TiGe2 (I4/mmm) by HSE06 -> computed band gap 0.0 eV [measured: TiGe2 (Fddd): band gap = 0 eV (metallic, no gap)]
SnHgCuNaSe4 (I-4, #82) by SCAN0 -> computed band gap 1.5 eV